{"formula": "AgMg2InS4", "sg": "Cm", "xc": "r2SCAN+rVV10, without spin-orbit coupling, over all directions", "electron effective mass [electron masses]": 0.24}
{"formula": "KSH", "sg": "P21/m", "xc": "DFT (r2SCAN)", "shear modulus [GPa]": 7, "Young's modulus [GPa]": 19}